DFT results

| Crystal | Symmetry | System | Method | Remark | Result |
|---|---|---|---|---|---|
| Mg-Nb-Pt compound MgNbPt2 | P4/mmm | - | AM05 | - | V/N 15.6 Å^3/atom |
| Sn2HfGeO8 | Immm | - | HSE06 | - | calculated VBM–CBM gap 3.32 eV |
| Nb-V-Mo compound NbVMo | P3m1 | - | LDA | - | V/N 14.8 Å^3/atom |
| Sr2Sc2O5 (strontium scandium oxide) | C2/m | - | PBEsol | - | V/N 13.8 Å^3/atom |
| Mg3HgS2Te2 | P3m1 | - | PBEsol | - | Debye temperature ΘD from the average sound velocity 195.3 K |
| D022 VPt3 | I4/mmm | +3% biaxial strain in the (100) plane, other dimensions held | PBEsol | without LO-TO splitting | highest phonon wavenumber at q = 0 (without LO–TO splitting) 160 cm-1 |
| CaTaGe (calcium tantalum germanide) | P4/nmm | - | HISS | - | average DOS within approximately ±0.2 eV of the Fermi level 0.369 states/eV per atom |
| HfTaAlC (hafnium tantalum aluminum carbide) | P-6m2 | cell parameters taken from TiTaAlC | r²SCAN | - | phonon contribution to the basal-plane electrical resistivity at 300 K 19.72 μΩ cm; phonon resistivity ρph parallel to c at T = 300 K 28.16 μΩ cm; EPC constant λ 0.303; electron mean free path (EMFP) at 300 K 10.45 nm |
| Ba-Pd-Al compound BaPd2Al3 | P6/mmm | cell parameters taken from BaCu2Al3 | HSE06 | - | average DOS within approximately ±0.2 eV of the Fermi level 0.544 states/eV per atom |
| BaCd2O3 | Immm | - | r²SCAN | - | electron effective mass 0.24 m_e |
| In2IBr | P-1 | - | PET-OMat-S+D3(BJ) (machine-learned potential) | - | lowest q = 0 optical phonon frequency ν_opt (minus sign if imaginary) 15.77 cm-1 |
| Ba2CoO3 | Immm | - | LDA | - | net magnetization 0.26 μB/atom |